Calculated properties

PBEsol on rescaled r2SCAN geometries run on MoP [P-6m2], free-standing (11-20) nanofilm (thickness 0.65 nm), slab of 4 atomic layers, ordered N adlayer (5.6 atoms/nm²) on the top surface (remark: not checked against measurements) finished: adsorption energy per N atom (against ½ N2, negative if bound, without zero-point energy) = -0.55 eV